Simulation summary

transition-state theory on ωB97M-V//r2SCAN+rVV10 run on methylated amorphous SiO2 with 2.8 Si-CH3/nm² and 1.4 OH/nm² (model of SiOCH), reaction O-H* + Ru(dmbd)(CO)3 → O-Ru(CO)3(dmbd·H)* (Ru(dmbd)(CO)3 = tricarbonyl(2,3-dimethylbutadiene)ruthenium), 1.45 nm² cell, gas at 10 Pa (remark: r2SCAN+rVV10 missed its lab check on sticking probabilities; a lower path may exist; one patch of a glass that a learned potential made; the product can fall back, so it assumes a further step that takes 1 s; the slab may have a lower form) finished: log10 of the net rate per site in s⁻¹ at 150 °C, ignoring competing reactions = -8.7, log10 of the net rate per site in s⁻¹ at 250 °C, ignoring competing reactions = -9.1, log10 of the net rate per site in s⁻¹ at 350 °C, ignoring competing reactions = -10.1, log10 of the net rate per site in s⁻¹ at 450 °C, ignoring competing reactions = -10.8